First-principles data

According to DFT-r2SCAN, Cu2PdZn8 (Imm2) has a palladium electric field gradient (Vzz) of -2.74 ×10²¹ V/m², a Pd quadrupolar asymmetry parameter ηQ of 0.58, a magnitude of the Pd quadrupole coupling constant of 43.8 MHz, a highest NQR transition frequency for Pd of 12.4 MHz, a copper electric field gradient (Vzz) of 1.43 ×10²¹ V/m² and a Cu quadrupolar asymmetry parameter ηQ of 0.82.

At the DFT-r2SCAN level, OSc3Sn (P4/mbm) shows a tin electric field gradient (Vzz) of 9.35 ×10²¹ V/m², a Sn quadrupolar asymmetry parameter ηQ of 0.68, an oxygen electric field gradient (Vzz) of 2.33 ×10²¹ V/m², an O quadrupolar asymmetry parameter ηQ of 0.00, a magnitude of the O quadrupole coupling constant of 1.44 MHz and a highest NQR transition frequency for O of 0.433 MHz.

According to r2SCAN+rVV10, NSnSr3 (Pm-3m) has a strontium electric field gradient (Vzz) of -17.3 ×10²¹ V/m², a Sr quadrupolar asymmetry parameter ηQ of 0.00, a magnitude of the Sr quadrupole coupling constant of 128 MHz, a highest NQR transition frequency for Sr of 21.3 MHz, a tin electric field gradient (Vzz) of 0.00 ×10²¹ V/m² and a nitrogen electric field gradient (Vzz) of 0.00 ×10²¹ V/m².

According to r2SCAN+rVV10, AsIn2LiSe2 (I-4m2) has a selenium electric field gradient (Vzz) of -24.6 ×10²¹ V/m² and a Se quadrupolar asymmetry parameter ηQ of 0.72.